DFT results

We ran HSE06+D3(BJ) on C2H8N4O3 (space group P21/c) (at 0.5 GPa) and found that its calculated band gap is 6.98 eV. When cubic VPd3 (space group Pm-3m) is calculated with MACE-MPA-0 (machine-learned potential), the lowest optical phonon at the zone centre (negative if imaginary) is 119.7 cm⁻¹. We ran GGA-PBEsol on orthorhombic NiPdZn10 (space group Imm2) and found that its calculated band gap is 0.00 eV. When trigonal Pb2Sc2S3Po2 (space group P-3m1) is calculated with N12-SX, the calculated band gap is 0.00 eV. When TiTaCo3Ir (space group R3m) is calculated with WC, the magnetic moment is 0.14 μB per atom. We ran HSE on hexagonal La3MnSb5 (space group P6_3/mcm) and found that its magnetic moment is 0.41 μB per atom. When monoclinic Hf2Ta3Sb4 (space group Cm) is calculated with r²SCAN, the calculated band gap is 0.00 eV. We ran rev-vdW-DF2 on trigonal Hf2SnS5Se (space group P3m1) and found that its hole mass (harmonic mean over directions) is 0.306 m_e. We ran GGA-PBEsol on tetragonal Sr2NiPt3Si4 (space group P-4m2) and found that its formation energy is -0.87 eV per atom. When trigonal Ni8AuAgSn2 (space group P3m1) is calculated with HSE, the density of states within about 0.4 eV of the Fermi level is 0.510 states/eV per atom. When monoclinic TiTaO4 (space group P2/c) is calculated with SevenNet-l3i5 (machine-learned potential), the volume is 11.4 Å³ per atom. We ran HSE on rhombohedral Sc2InSe (space group R3m) (in the Sc2InS lattice) and found that its calculated band gap is 0.00 eV. When tetragonal PbB2S4 (space group I422) is calculated with HSE, the calculated smallest direct gap is 3.425 eV. We ran HSE on Al5GaN5As (space group P1) (-2.4% biaxial strain in the (001) plane) and found that its volume is 11.8 Å³ per atom. We ran r²SCAN on orthorhombic URh2Si2 (space group Fmmm) (+2.25% biaxial strain parallel to (110)) and found that its calculated band gap is 0.00 eV. We ran GGA-PBEsol on tetragonal V7Fe (space group I4/mmm) and found that its volume is 12.4 Å³ per atom. When cubic Ti3SiC (space group Pm-3m) is calculated with HSE, the calculated band gap is 0.00 eV. When monoclinic C5H5NO3S (space group P2_1/c) (under 3 GPa pressure) is calculated with HSE03, the electron effective mass is 1.72 electron masses. We ran r²SCAN on tetragonal Ti6IrCu (space group I4/mmm) and found that its volume is 15.8 Å³ per atom. When monoclinic InAl2N2Sb (space group Cm) is calculated with r²SCAN, the calculated band gap is 0.00 eV. When tetragonal CoPtCuAl5 (space group P4mm) is calculated with DFT-LDA, the magnetic moment is 0.03 μB per atom. When tetragonal SrAuAl2Ge (space group I4mm) is calculated with HSE, the calculated band gap is 0.00 eV. When CdHg3MgTe5 (space group R3m) (at 4.5 GPa) is calculated with HSE, the volume is 32.0 Å³ per atom. We ran DFT-LDA on orthorhombic Na3BiSe4 (space group Cmmm) and found that its density of states within about 0.2 eV of the Fermi level is 0.428 states/eV per atom. When rhombohedral NaRuBiSbO6 (space group R3) is calculated with optPBE-vdW, the magnetic moment is 0.10 μB per atom. We ran GGA-PBEsol on tetragonal CaAg6Ge2 (space group P4/mmm) and found that its formation energy is -0.18 eV per atom. When trigonal InGeP (space group P3m1) is calculated with OFR2, the volume is 20.7 Å³ per atom. When orthorhombic Fe5Ni6Al (space group Immm) (+1.5% axial strain in the [001] direction) is calculated with BEEF-vdW, the magnetic moment is 1.31 μB per atom. When tetragonal RuRhNi2Cu8 (space group I4/mmm) is calculated with DFT-LDA (remark: doubtful), the magnetic moment is 0.00 μB per atom. We ran GGA-PBEsol on tetragonal V2Cr3 (space group I4/mmm) and found that its formation energy is -0.09 eV per atom. When monoclinic C13H11Br2N2Sb (space group Cm) (+0.8% biaxial strain parallel to (001)) is calculated with GGA-PBEsol, the energy relative to the unstrained cell is 0.043 meV/atom and the mean in-plane stress, positive in tension is 0.063 GPa. When La2CoGa8 (space group P4/mmm) (-2% uniaxial strain along [100]) is calculated with GGA-PBEsol, the density of states within about 0.4 eV of the Fermi level is 0.403 states/eV per atom, the energy relative to the unstrained cell is 3.646 meV/atom and the uniaxial stress, positive in tension is -3.014 GPa.